| Crystal | Symmetry | System | Theory | Remark | E_form [eV] |
|---|---|---|---|---|---|
| Al2Au2Sr | P4/nmm | neutral missing Sr atom, 40-atom supercell, referenced to the pure elements | r²SCAN | - | 3.5 |
| Bi2In5Te | Fmm2 | neutral missing Te atom, 32-atom supercell, referenced to the pure elements | r²SCAN+D3(BJ) | - | 1.8 |
| La3Au3Zn8 | P-1 | neutral Au interstitial, 28-atom cell, from the pure elements | r²SCAN | - | 0.9 |
| Ca2RhIn3 | P63/mmc | neutral Rh vacancy, 36-atom cell, from the pure elements | DFT-LDA | doubtful: it includes the strain energy of another functional's geometry | 1.7 |
| Pd9Ti2Ge | P4/mmm | neutral missing Ge atom, 48-atom supercell, referenced to the pure elements | HSE | doubtful: it includes the strain energy of another functional's geometry | 2.1 |
| Co3Rh3WTi | P-4m2 | neutral missing Co atom (next to 4 Co, 4 Rh and 4 W), 32-atom supercell, referenced to the pure elements | SevenNet-l3i5 (machine-learned potential) | - | 1.6 |
| In4Ag15Sb | P4/mmm | neutral missing In atom (site 2 of 2), 40-atom supercell, referenced to the pure elements | PET-OMat-S (machine-learned potential) | - | 0.7 |
| GeSiO4 | P-421m | neutral missing O atom (next to 1 Ge and 2 Si), 24-atom supercell, referenced to the pure elements | DFT-LDA | doubtful: it includes the strain energy of another functional's geometry | 5.7 |